Simulation summary

Compound, Space group, System, Method, Remark, Result
the reaction Cu(CH3NC(CH3)NCH2)* → Cu* + CH3NC(CH3)NCH2* on Al-terminated θ-CuAl2(001), -, -, optB88-vdW//rev-vdW-DF2, "the same calculation in rev-vdW-DF2 missed its lab check; no saddle, as the path falls straight to the products", "top of the proposed energy profile, referenced to the adsorbed reactant 0.11 eV"
lone Mn adatom on stepped Cu(111) at the B step (triangular microfacet), -, -, RPBE, the same calculation in r2SCAN+rVV10 missed its lab check on metal adatoms, "Ead at the lower side of the step edge (isolated-atom reference, negative = stable) -2.653 eV"
Ni3Si, "Pm-3m, #221", off-center C on the Si site, r2SCAN meta-GGA, -, "relaxation volume in a 216-site supercell 1.0 Å^3; nearest defect atom–Ni distance 1.84 Å; displacement of the C defect atom from its site center 1.09 Å; Q_Bader(C), defect atom -0.71 e"
tetragonal (P42/nmc) Hf0.5Zr0.5O2 with Al on 6.25% of the cation sites and compensating vacancies on 1.56% of the O sites, -, "clamped to the polar phase's (001) plane at 0% biaxial strain, in its own lowest orientation, one quasi-random Hf15Zr15Al2O63 cell", r2SCAN+rVV10, "the tetragonal cell is distorted, and is tetragonal only on average; the atoms moved further after the cell was relaxed, which leaves some stress", mass density 7.981 g cm⁻³; effective phonon frequency of the polar modes 212 cm-1
SiMe4 adsorbed on bare C54-TiSi2(001), -, 0.64 intact molecules per nm², rev-vdW-DF2, "not checked against measurements; the thin slab distorts; the surface is metastable, as it has a lower form", adsorption energy E_ads (negative = exothermic) -0.66 eV
CaSi, "Cmcm, #63", native Si interstitial (Si_i), r2SCAN meta-GGA, another form may be the real one, relaxation volume in a 192-site supercell 30.2 Å^3; nearest defect atom–Si distance 2.18 Å
removal of one hydrogen atom from an isolated CHBr molecule to leave CBr, -, -, CCSD(T)//ωB97X-D3(BJ), not checked against measurements; a ground state's spin is unsure; spin-contaminated, bond dissociation energy (BDE) at 0 K 3.37 eV
gas-phase reaction Zr(NHMe)4 → ZrH(NHMe)3 + HN=CH2, -, -, transition-state theory on ωB97M-V, not checked against measurements; the saddle lies below the separated products, log10 k∞ (s⁻¹) at 200 °C -6.5; log10 k∞ (s⁻¹) at 300 °C -3.1; log10 k∞ (s⁻¹) at 400 °C -0.8
the reaction MoO2F2(g) + 2 NH3(g) → Mo(s) + N2(g) + 2 H2O(g) + 2 HF(g), -, -, RPBE//rev-vdW-DF2, "this method missed its lab check, putting depositions too far uphill", "reaction energy without zero-point or thermal corrections 2.33 eV; ΔrG at 200 °C, pi = 1 bar for every gas 0.96 eV; ΔrG at 300 °C, pi = 1 bar for every gas 0.70 eV; ΔrG at 400 °C, pi = 1 bar for every gas 0.44 eV"
amorphous In-Ga oxide (In:Ga = 1:5), -, "O atom (bonded to 1 In and 2 Ga; 2.67 Å from the defect) at an O vacancy holding one H (charge +1; as H on metal; the missing O was bonded to 3 Ga; nearest metals Ga at 1.8 Å, Ga at 1.8 Å, Ga at 2.2 Å, Ga at 3.5 Å and Ga at 3.9 Å)", r2SCAN meta-GGA, "not checked against measurements; a learned potential made the glass; without the cell's charged background, about 0.2 eV higher per unit of positive charge; with the core hole its sign may differ", initial-state O 1s binding energy relative to the average for oxygen in the defect-free film 0.19 eV; initial-state O 1s core-level binding energy shift relative to the same atom in the defect-free structure 0.24 eV
Zr adatom on Al-terminated D023 Al3Zr(001), -, "bulk-truncated surface, most stable termination", RPBE, the same calculation in r2SCAN missed its lab check on pure metals' adatoms; its lowest form is Zr on Al's site plus Al adatom; this ideal face wouldn't be stable in equilibrium, "migration energy Em 1.88 eV; Ea of diffusion, formation energy included, stoichiometric crystal at 300 °C 2.72 eV; saddle-point energy relative to the unreconstructed defect 0.91 eV"
HfZrO4, "P2_1, #4", "O-site F (F_O), ordered alloy, 2a site coordinated by 2 Zr, 1 Hf and 1 O at an average distance of 2.21 Å", DD-RSH-CAM, this method missed its lab check, most positive stable charge state 1 e
"wurtzite CoO(0001) with 5.7 bridging OH per nm² (a model of cobalt's native oxide) versus methylated amorphous SiO2 (a model of SiOCH), with 2.8 Si-CH3 and 1.4 OH per nm²", -, "initial uptake of bis(ethylcyclopentadienyl)ruthenium after the inhibitor acetylacetone (enol) (100 Pa; a layer with a one-molecule gap in each cell wherever it stays), under 10 Pa of precursor", transition-state theory on HSE06-D3(BJ)//r2SCAN+rVV10 (no better than guessing on published processes), "r2SCAN+rVV10 missed its lab check on sticking probabilities; first steps on ideal surfaces, not a film's selectivity; one patch of a glass that a learned potential made; the limits are for a further step that takes 1 s or no time; the slab may have a lower form; this approach missed its lab check on selectivity; uptake on SiOCH may be too high; uptake on oxidised Co is rough", lower bound of log10 of the oxidized-Co-to-SiOCH uptake-rate ratio at 150 °C 4.7; upper end of the estimated range of log10 of the oxidized Co to SiOCH uptake rate ratio at 150 °C 8.1
"dehydrated a-SiO2 with 1.4 free OH groups per nm² and strained, exposed Si atoms", -, "band of the O-H stretch of OH bonded to Si (one mode per cell) at the reacting site before the step O-H* + HfCl4 → O-HfCl3* + HCl, 1.5 nm² per periodic cell", DFT (PBEsol), "one small patch, and a learned potential made the glass", average bond length for the stretching mode 0.970 Å
wurtzite InN, P63mc, "Al on In's site, neutral", PBEsol (partly with r2SCAN force constants) + T-matrix, not checked against measurements; the host's gap nearly or wholly closes in this functional, resonance frequency for phonon scattering 4.8 THz
a shorted capacitor of wurtzite Al0.67Sc0.33N (0001) between V(001) electrodes, -, "8 cation planes thick, ordered alloy with zigzag chains of the rarer cation, bcc V strained to fit the film, single domain", RPBE on r2SCAN+rVV10 geometries, "the same calculation in HSE06 missed its lab check; the electrode is strained by up to 5.4%; an interface reacted; a band edge is near the Fermi level in r2SCAN+rVV10, so carriers may spill into the film", electron SBH at the interface on the tail side of the polarization vector 0.92 eV; electron barrier height for polarization directed toward the interface 0.16 eV; hole Schottky barrier height with polarization pointing away from the interface 1.85 eV; Schottky barrier for holes ΦBp (P toward the contact) 2.61 eV
gaseous PbS2, -, name: lead disulfide, ωB97X-D3(BJ), -, r(Pb-S) (center to ligand) 2.223 Å; S–Pb–S angle 180 °
the gas-phase abstraction Ni(EtCp)2 + H → Ni(cyclo[C(CHCH3)CHCHCHCH])(EtCp) + H2, -, -, PW6B95-D3(BJ)//ωB97X-D3(BJ), the same calculation in ωB97M-V missed its lab check on activation energies, "enthalpy of activation at 298 K (doublet pathway, from separated reactants) 55.4 kJ mol⁻¹"
S replacing Si at the (112)[1-10] STGB in C11b WSi2, -, one solute per 0.82 nm² of boundary area, r2SCAN meta-GGA, not checked against measurements, "solute-induced change in the work of separation per solute atom in the Rice-Wang model, lowest-energy site on either fracture surface (negative = embrittling) -0.91 eV; change in ideal work of separation per area, solute in its most stable free-surface site on either side -0.18 J/m2; E_seg^FS (substitutional in bulk WSi2 → lowest-energy site on either fracture surface, negative = bound) -3.11 eV"
vacant O site near the boundary between non-crystalline SiO2 and non-crystalline InGaZnO4, -, "depth in a-InGaZnO4 = 1.3 Å, relative to interface 1", TASK, one site in one model; shallow levels aren't counted; a lower structure may be missing, "q(EF = E_VBM), a-InGaZnO4 2 e; equilibrium defect charge in the n-type limit, EF = EC of amorphous InGaZnO4 0.00 e"
gas-phase ion-pair formation e⁻ + NMe2Pr → CH3NCH2CH2CH3⁺ (rearranged) + CH3⁻ + e⁻, -, "parent molecule: N,N-dimethylpropylamine", B2GP-PLYP-D3(BJ)//ωB97X-D3(BJ), not checked against measurements, thermochemical reaction threshold ΔE(0 K) 8.29 eV
HF2⁻ attack on a Si(OH)3-OSiH3 cluster representing SiO2 with Si–O bond rupture in aqueous medium, -, "associative pathway, 2 additional explicit waters, etchant concentration 1 mol/L", r2SCAN-D4/SMD//B3LYP-D4, this method missed its lab check, "Gibbs free energy of activation ΔG‡ at 25 °C for the greatest climb from the reactants or any previously reached minimum 46.7 kJ mol⁻¹; log10 k (Eyring, per bond, k in s⁻¹, 25 °C, 1 M etchant) 4.6"
oxidation of the SiGe model compound Ge(SiH3)2(OH)–H at the Ge–H bond with HO2⁻ in aqueous solution, -, "stepwise oxidation mechanism, 3 additional explicit waters, etchant concentration 1 mol/L", LC-ωPBE-D3(BJ)/SMD//B3LYP-D4, this method missed its lab check; the change with temperature is unreliable; ωB97M-V's barriers for Ge and SiGe are far above those from measured etch rates, "log10 k (Eyring, per bond, k in s⁻¹, 80 °C, 1 M etchant) -9.6"
MgO in the rock-salt structure with Be occupying 1 of the 16 Mg sites in the cell, -, "(001) film at -1% biaxial strain, space group Cm, pseudocubic axes a ≤ b, single domain at 0 K and fixed strain", DFT (PBEsol), "the same calculation in r2SCAN+rVV10 missed its lab check; r2SCAN+rVV10 misses the rise in permittivity seen in real (Be,Mg)O films", lowest principal static dielectric constant 9.56; intermediate principal static dielectric constant 10.1; static dielectric constant κ along the highest-permittivity principal axis 11.6